Task: estimate the r2SCAN result for cubic barium zinc tungstate (Fm-3m) (evaluated at temperature T = 300 K).
Answer: median phonon mean free path for heat conduction 10 nm, v_median of heat-carrying phonons 2.6 km s⁻¹ and κ-weighted median phonon relaxation time 5.0 ps

Q: What does r2SCAN give for rhombohedral NaSn2(AsO4)3 (R-3c) (remark: has imaginary modes)?
A: The high-frequency dielectric constant is 2.91, the refractive index is 1.71, the n_max − n_min is 0.019, the sub-gap reflectivity R is 0.068, the clamped-ion polarisability is 24.8 Å³ per formula unit and the highest polar LO phonon frequency is 1036 1/cm.

Task: estimate the HSE06 + spin-orbit coupling result for holes in BaLaAgO3 (P21/m).
Answer: 900 K Seebeck coefficient when doped to 1e+18 carriers per cubic centimeter 836 uV/K, 900 K Seebeck coefficient when doped to 1e+19 carriers per cubic centimeter 638 uV/K, 900 K Seebeck coefficient when doped to 1e+20 carriers per cubic centimeter 439 uV/K and 900 K Seebeck coefficient when doped to 1e+21 carriers per cubic centimeter 240 uV/K

Task: estimate the r2SCAN result for PbZr3O4F6 (Fm-3m) (at 600 K).
Answer: force from third-order IFCs as % of that from second-order IFCs at classical thermal displacements 19, Γ_4ph as a percentage of Γ_total for heat-carrying phonons 13 and percentage of lattice thermal conductivity from wave-like tunnelling 40